1. orthorhombic SrBe2F6 (Fmm2, orthorhombic): r2SCAN net magnetic moment 0.00 μB per atom